DFT-HSE06 gives H_i near the a-HfO2/a-In3GaZn2O8 interface (distance to interface 1 = 1.7 Å, in a-HfO2, CN(O) = 1 at q = +1, CN(In) = 1 and CN(Zn) = 1 at q = -1) (remark: one site in one model; one charge is only metastable; its depth differs with its charge; this method missed its lab check) a transition level above valence band of amorphous In3GaZn2O8 (+1/-1) of 3.03 eV, a transition level below conduction band of amorphous In3GaZn2O8 (+1/-1) of -0.76 eV, a transition level above valence band of amorphous HfO2 (+1/-1) of 3.46 eV and a transition level below conduction band of amorphous HfO2 (+1/-1) of 2.10 eV.

TASK gives an O vacancy with added 2 H near the interface of amorphous Al2O3 on amorphous In3GaZn2O8 (6.7 Å into the amorphous In3GaZn2O8 from interface 2) (remark: one site in one model; the glass itself may hold the carrier; the passivant doesn't stay bonded at the defect; the defect moves or rebonds away from this site; an unsure charge correction; the same calculation in HSE06 missed its lab check) a transition level above valence band of amorphous In3GaZn2O8 (+4/+2) of 1.94 eV.